First-principles data

DD-r2SCAN predicts that Te_O in beta-gallium oxide (O site surrounded by 3 Ga atoms averaging 1.91 Å away, m_tot(q = +6) = 0 μB, m_tot(q = +5) = 1 μB, q = +6 not in its ground-state configuration) (remark: it has rearranged away from the named sites; the same atoms are lower as another defect; one charge is never the lowest (negative U); an unsure charge correction; such barriers missed their lab check, and real ones can be far lower) has a Marcus activation energy for electron capture by the defect in charge state +6 of 0.26 eV. DD-PBE0 on HSE06 geometries predicts that Ge_Si-Si_i in Si (silicon) (charge -1, spin 1/2, about Cs symmetry, nucleus: Si with 3 Si at 2.29 to 2.47 Å and 1 Ge at 2.50 Å, part of the defect, 2.5 Å from the atom with the most spin) (remark: probably depends on the cell's size; sensitive to the k-mesh) has a net spin within the atom's Voronoi cell of 0.107 electrons. one-shot HSE06 on r2SCAN+rVV10 orbitals and geometries predicts that a free-standing (-111) slab of monoclinic (P21/c) ZrO2 with 2 cation layers (pristine surfaces, 2D lattice optimized, areas of the initial as-cut cell) (remark: this method missed its lab check; the k-mesh can miss a band edge) has an ionisation potential from the bulk valence band maximum averaged over the two faces of 7.86 eV. DFT (r2SCAN) predicts that an H atom (of a hydroxyl; nearest O at 0.992 and 1.79 Å; its O has Ga at 1.85 Å (which has 4 O), Ga at 2.14 Å (5 O)) at interstitial H (charge +1; as a hydroxyl; nearest metals Ga at 2.3 Å, Ga at 2.6 Å, In at 2.8 Å, In at 3.1 Å and In at 3.1 Å) in InGaZnO4 quenched into the amorphous state at 3 K ps⁻¹ (remark: such values missed their lab check, which had only other elements; a learned potential made the glass) has a C_Q(²H) of 0.214 MHz and an asymmetry parameter η of the electric field gradient tensor of 0.09. rev-vdW-DF2 on r2SCAN+rVV10 geometries gives the reaction Si-O + HF → Si-F + H-O of one molecule with one Si-O bond in porous OSG (SiCOH) network of composition Si27C18O45H54 with three Si atoms for every two methyl groups (a single 1.64 Å bond, picked for its low TS energy, between the attacked Si (bound to 3 O, 1 C) and the leaving O (bound to 2 Si, bond angle 128°)) (remark: not checked against measurements; the glass is a bond-switching model) an energy of the pre-reaction complex relative to the gas-phase molecule and the bare glass of -0.26 eV. HSE06-D3(BJ)//r2SCAN+rVV10 gives an inhibitor layer of imidazole (bound by imidazole → imidazole*) on amorphous SiO2 with 4.1×10¹⁴ OH/cm² (in-plane cell area 1.45 nm²) (remark: r2SCAN+rVV10 missed its lab check on layers' densities and losses; one patch of a glass that a learned potential made; the slab has a lower form; this layer may not form) a differential adsorption reaction energy per molecule, 4.1 → 4.8 molecules/nm² (negative = exothermic) of -0.79 eV and a differential adsorption reaction energy per molecule, 4.8 → 5.5 molecules/nm² (negative = exothermic) of 0.21 eV. PBEsol on r2SCAN+rVV10 geometries gives a free-standing (110) film of 10 cation layers cut from rock salt (Fm-3m) MgO (2×2 cell, with 2 NH3 taken up on each face per 50 Å² cell) (remark: not checked against measurements; sensitive to the arrangement of H) an absolute value of the vacuum-level discontinuity across the film of 0.01 eV. ωB97M-V//r2SCAN+rVV10 predicts that HexSH adsorbed on Si0.5Ge0.5(100)-(2×1), with one H on each dimer atom (coverage 0.82 per nm², intact) (remark: not checked against measurements; one random arrangement of the alloy) has a binding energy to the surface (negative if bound) of -0.62 eV. ωB97M-V//r2SCAN+rVV10 gives HfCl4(ads) on diamond(111) with one C–H bond per topmost C atom (molecularly adsorbed at 1.14 per nm²) (remark: not checked against measurements) a binding energy to the surface (negative if bound) of -0.48 eV. r2SCAN+rVV10 predicts that a free-standing GeO2(110) thin film (rutile, P42/mnm, 4 cation layers) ((2×1) cell, NH-for-O substitution at a coverage of 2 per 36 Å² on each side) (remark: not checked against measurements) has a mean cation–anion bond length in cation layer 1 (numbered from the surface, average of the two faces) of 1.892 Å and a mean cation–anion bond length in cation layer 2 (numbered from the surface, average of the two faces) of 1.887 Å. RPBE//rev-vdW-DF2 gives SiI2(CH3)2* → SiI(CH3)2* + I* on Cu(111) (remark: the reactant is unbound in this method, so this means little) an Ea from the adsorbed reactant of 0.66 eV. rev-vdW-DF2 gives the reaction RuOF* → RuO* + F* on Ru(0001) precovered with 7.9 O per nm² (1.02 nm² cell) (remark: this method missed its lab check on clean surfaces' barriers; the barrier may be too high, as the path starts above the reactants' lowest state) an Ea from the adsorbed reactant of 1.28 eV, a reverse barrier referenced to the products adsorbed separately of 0.26 eV and a change in transition-state energy from the clean surface, with both energies relative to the gas of 1.63 eV.